Calculated properties

We ran r²SCAN+rVV10 on hcp argon in #194 and found that its calculated smallest direct gap is 9.536 eV. In the lab, Ar (fcc, Fm-3m) shows a band gap of 14.2 eV.

When ferrocene (C<sub>10</sub>H<sub>10</sub>Fe) in #14 (at 1 gigapascals) is calculated with DFT-LDA, the calculated smallest direct gap is 2.517 eV.

When trigonal BiCsHIn in #156 is calculated with r²SCANh (remark: doubtful), the calculated smallest direct gap is 0.649 eV.

We ran GFN1-xTB (tight binding) on rhombohedral C<sub>4</sub>Si in #160 (uniaxial strain ∥ [0001]: +1.2%) and found that its calculated smallest direct gap is 4.040 eV.